Calculated properties

1. AlZnNi$_4$Zr$_2$ (space group P$\bar{3}$m1, No. 164), (10$\bar{1}$0) facet, 3.5 Å thick: MS-B86bl (remark: doubtful: it includes the strain energy of another functional's geometry) γ$_{surf}$ 2.5 J/m²
2. NiEuGe$_3$ (space group I4mm, No. 107), (100) facet, 8.6 Å thick: hybrid DFT (HSE06) (remark: doubtful: it includes the strain energy of another functional's geometry) γ$_{surf}$ 0.8 J/m²
3. Li2TiN2 (space group P-3m1), (11-20) surface, 7.6 Å film: PET-OMat-S (machine-learned potential) γ$_{surf}$ 1.6 J/m²
4. YbZnPb (space group P63mc), (10-10) surface, 4.1 Å film: DFT (r2SCAN) γ$_{surf}$ 0.9 J/m²